We ran r2SCAN+rVV10 on Cu27Se20 [P-4] and found that its density is 6.42 g/cm³, its energy above competing phases is 19 meV/atom, its cohesive energy is 3.69 eV/atom and its states at Fermi level is 0.58 per eV per atom.